Simulation summary

compound, system, theory, ⟨S**2⟩ at r = 1.8 Å
an isolated pair of neutral F and Te atoms, "lowest electronic state found, spin-unrestricted", scalar-relativistic r2SCAN, 0.76